Within rev-vdW-DF2, Sn3ReSe8 (Cm) is found to have a V/N of 25 Å³/atom.